Within B2GP-PLYP-D3(BJ)//ωB97X-D3(BJ), the gas-phase ion-pair formation e⁻ + GeH2Br2 → GeH2Br⁺ + Br⁻ + e⁻ (remark: not checked against measurements) is found to have a thermodynamic threshold (T = 0 K) of 8.01 eV.
Within PBE0-D3(BJ)//ωB97X-D3(BJ), the gas-phase dissociative ionization e⁻ + TaCl5(PMe3) → TaCl5⁺ + PMe3 + 2 e⁻ (remark: not checked against measurements) is found to have a thermodynamic threshold (T = 0 K) of 11.61 eV.
the gas-phase dissociative electron attachment e⁻ + SeMeBr → SeMe + Br⁻ was studied in PBE0-D3(BJ)//ωB97X-D3(BJ) (remark: not checked against measurements), where its thermodynamic threshold (T = 0 K) equals -1.03 eV.
the gas-phase dissociative electron attachment e⁻ + SnCl4(NHMe2) → SnCl3(NHMe2) + Cl⁻ was studied in r²SCAN-D4//ωB97X-D3(BJ) (remark: not checked against measurements), where its thermodynamic threshold (T = 0 K) equals -0.28 eV.
the gas-phase dissociative ionization e⁻ + Ir(allyl)(CO)3 → Ir(allyl)(CO)2⁺ + CO + 2 e⁻ was studied in r²SCAN-D4//ωB97X-D3(BJ) (remark: not checked against measurements), where its thermodynamic threshold (T = 0 K) equals 9.20 eV.
the gas-phase ion-pair dissociation e⁻ + TaCl₄(O₂CH) → TaCl₃(O₂CH)⁺ + Cl⁻ + e⁻ was studied in PBE0-D3(BJ)//ωB97X-D3(BJ) (remark: not checked against measurements), where its thermodynamic threshold (T = 0 K) equals 7.31 eV.
the gas-phase dissociative ionization e⁻ + V(OH)2 → V(OH) + OH⁺ + 2 e⁻ was studied in PBE0-D3(BJ)//ωB97X-D3(BJ) (remark: not checked against measurements), where its thermodynamic threshold (T = 0 K) equals 17.96 eV.
gas-phase dissociative attachment (e + Si₂H₅(NiPr₂) → Si₂H₅ + NiPr₂⁻) (parent molecule: (diisopropylamino)disilane) was studied in ωB97M-V//ωB97X-D3(BJ) (remark: not checked against measurements), where its thermodynamic threshold (T = 0 K) equals 2.94 eV.
Within CCSD(T)//ωB97X-D3(BJ), the gas-phase ion-pair formation e⁻ + Ta(NtBu)H3 → Ta(NtBu)H2⁺ + H⁻ + e⁻ (remark: not checked against measurements) is found to have a thermodynamic threshold (T = 0 K) of 9.61 eV.
Within ωB97M-V//ωB97X-D3(BJ), the gas-phase dissociative ionization e⁻ + SbH2Me → SbHMe + H⁺ + 2 e⁻ (remark: not checked against measurements) is found to have a thermodynamic threshold (T = 0 K) of 16.23 eV.
the gas-phase dissociative ionization e⁻ + guan → (CH3)2NCNCH(CH3)2⁺ + NiPr + 2 e⁻ (parent molecule: the neutral radical of the N,N'-diisopropyl-2-dimethylamidoguanidinato ligand) was studied in ωB97M-V//ωB97X-D3(BJ) (remark: not checked against measurements), where its thermodynamic threshold (T = 0 K) equals 8.66 eV.
the gas-phase dissociative electron attachment e⁻ + SiH3(NHtBu) → SiH2(NHtBu)⁻ + H was studied in CCSD(T)//ωB97X-D3(BJ) (remark: not checked against measurements), where its thermodynamic threshold (T = 0 K) equals 2.70 eV.
Within PBE0-D3(BJ)//ωB97X-D3(BJ), the gas-phase dissociative ionization e⁻ + SiMe3(NH2) → SiMe2(NH2)⁺ + CH3 + 2 e⁻ (remark: not checked against measurements) is found to have a thermodynamic threshold (T = 0 K) of 9.47 eV.
the gas-phase dissociative electron attachment e⁻ + ReI2 → ReI⁻ + I was studied in PBE0-D3(BJ)//ωB97X-D3(BJ) (remark: not checked against measurements), where its thermodynamic threshold (T = 0 K) equals 1.73 eV.
Within B2GP-PLYP-D3(BJ)//ωB97X-D3(BJ), the gas-phase dissociative ionization e⁻ + ZrF2(NMe2) → ZrF(NMe2)⁺ + F + 2 e⁻ (remark: not checked against measurements) is found to have a thermodynamic threshold (T = 0 K) of 13.06 eV.
Within B2GP-PLYP-D3(BJ)//ωB97X-D3(BJ), the gas-phase ion-pair dissociation e⁻ + TiH₂ → TiH⁺ + H⁻ + e⁻ (remark: not checked against measurements) is found to have a thermodynamic threshold (T = 0 K) of 8.67 eV.
SbCl₂(PH₃)⁻ formation by electron attachment to gas-phase SbCl₃(PH₃) with loss of a neutral chlorine atom was studied in CCSD(T)//ωB97X-D3(BJ) (remark: not checked against measurements), where its thermodynamic threshold (T = 0 K) equals 1.45 eV.
F⁻ production by DEA to gas-phase SiF₃(OH) with SiF₂(OH) as the neutral fragment was studied in ωB97M-V//ωB97X-D3(BJ) (remark: not checked against measurements), where its thermodynamic threshold (T = 0 K) equals 3.71 eV.
ion-pair production in the gas phase (e + RuO₂(OH)₂ → RuO₂(OH)⁺ + OH⁻ + e) was studied in PBE0-D3(BJ)//ωB97X-D3(BJ) (remark: not checked against measurements), where its thermodynamic threshold (T = 0 K) equals 11.27 eV.
Within PBE0-D3(BJ)//ωB97X-D3(BJ), the gas-phase dissociative ionization e⁻ + GaMe2(OCH2CF3) → GaMe(OCH2CF3)⁺ + CH3 + 2 e⁻ (remark: not checked against measurements) is found to have a thermodynamic threshold (T = 0 K) of 9.68 eV.
Within B2GP-PLYP-D3(BJ)//ωB97X-D3(BJ), the gas-phase dissociative electron attachment e⁻ + SbEt3 → SbEt2⁻ + C2H5 (remark: not checked against measurements) is found to have a thermodynamic threshold (T = 0 K) of 1.39 eV.
Within r²SCAN-D4//ωB97X-D3(BJ), the gas-phase dissociative ionization e⁻ + Co(CO)2(NO)(CNMe) → Co(CO)2(CNMe) + NO⁺ + 2 e⁻ (CNMe: methyl isocyanide) (remark: not checked against measurements) is found to have a thermodynamic threshold (T = 0 K) of 12.18 eV.
Within B2GP-PLYP-D3(BJ)//ωB97X-D3(BJ), the gas-phase EI fragmentation C₂F₅CN + e⁻ → [CF₂CF₂CN]⁺ + F + 2e⁻ (parent molecule: pentafluoropropionitrile) (remark: this method's mean absolute error is over its lab check's limit) is found to have a thermodynamic threshold (T = 0 K) of 14.64 eV.
Within CCSD(T)//ωB97X-D3(BJ), the gas-phase dissociative electron attachment e⁻ + SiMe2(OEt) → SiMe2⁻ + OEt (remark: not checked against measurements; a structure keeps a stray imaginary mode) is found to have a thermodynamic threshold (T = 0 K) of 3.33 eV.
Within PBE0-D3(BJ)//ωB97X-D3(BJ), the gas-phase dissociative electron attachment e⁻ + TeH(SiMe3) → TeH⁻ + SiMe3 (remark: not checked against measurements) is found to have a thermodynamic threshold (T = 0 K) of 0.91 eV.
the gas-phase electron-impact dissociative ionization e + Ru(OH)₄ → Ru(OH)₃⁺ + OH + 2e was studied in PBE0-D3(BJ)//ωB97X-D3(BJ) (remark: not checked against measurements), where its thermodynamic threshold (T = 0 K) equals 11.17 eV.
Within CCSD(T)//ωB97X-D3(BJ), the gas-phase dissociative electron attachment e⁻ + tBuF → CH3CF(CH2)CH3⁻ (as loosely held pieces) + H (parent molecule: tert-butyl fluoride) (remark: not checked against measurements) is found to have a thermodynamic threshold (T = 0 K) of 2.48 eV.
Within PBE0-D3(BJ)//ωB97X-D3(BJ), the gas-phase dissociative electron attachment e⁻ + MeNO2 → CH2NO2 + H⁻ (parent molecule: nitromethane) (remark: not checked against measurements) is found to have a thermodynamic threshold (T = 0 K) of 3.55 eV.
the gas-phase dissociative electron attachment e⁻ + Si(allyl)F3 → SiF3⁻ + allyl was studied in PBE0-D3(BJ)//ωB97X-D3(BJ) (remark: not checked against measurements), where its thermodynamic threshold (T = 0 K) equals 1.13 eV.
the gas-phase reaction e + TiO(OH)₂ → OH⁺ + TiO(OH) + 2e was studied in ωB97M-V//ωB97X-D3(BJ) (remark: not checked against measurements), where its thermodynamic threshold (T = 0 K) equals 18.13 eV.
the gas-phase dissociative electron attachment e⁻ + Rh(EtCp)(C2H4)2 → Rh(C2H4)2⁻ + EtCp was studied in PBE0-D3(BJ)//ωB97X-D3(BJ) (remark: not checked against measurements), where its thermodynamic threshold (T = 0 K) equals 2.36 eV.
the gas-phase ion-pair formation e⁻ + BMeBr → BBr⁻ + CH3⁺ + e⁻ was studied in B2GP-PLYP-D3(BJ)//ωB97X-D3(BJ) (remark: not checked against measurements), where its thermodynamic threshold (T = 0 K) equals 12.48 eV.